Calculated properties

formula; symmetry; case; method; remark; result
Ta2RhAl3; P63/mmc; -; DFT (r2SCAN); -; ΔHf -0.63 eV per atom
NaBeP; P63/mmc; -; PET-OMat-S+D3(BJ) (machine-learned potential); -; "average lattice thermal conductivity at 300 K 16.92 W/m·K; κ_lat ⊥ c at 300 K 22.14 W/m·K; lattice contribution to the c-axis thermal conductivity at 300 K 6.487 W/m·K; isotropic average of the lattice thermal conductivity tensor at 300 K in the absence of isotopic disorder 16.92 W/m·K"
BaFSe₂Y; P4/mmm, no. 123; -3% biaxial strain parallel to (001); rev-vdW-DF2; -; theoretical lowest direct band-gap energy E_dir 1.728 eV
Ba2SrSnSe3S; Pm; -; DFT (PBEsol); -; average volume per atom 30.9 Å³ per atom
Tl3ClBr2; P-3m1; -; MS2; doubtful: it includes the strain energy of another functional's geometry; ΔHf -0.85 eV per atom
COV₂; R3m, no. 160; -; DFT (r2SCAN); doubtful; "ρph(300 K) in the ab plane 54.44 micro-ohm cm; phonon resistivity ρph parallel to c at T = 300 K 123.5 micro-ohm cm; λep 1.416; mean free path of electrons at 300 K 1.296 nm"
AlBa₄Ga₃O₁₀; Fmm2, no. 42; -; DFT-LDA; -; average electron effective mass 0.20 mₑ
GeSiSn₂; P4̄m2, no. 115; at 4 GPa; AM05; -; theoretical band gap 0.15 eV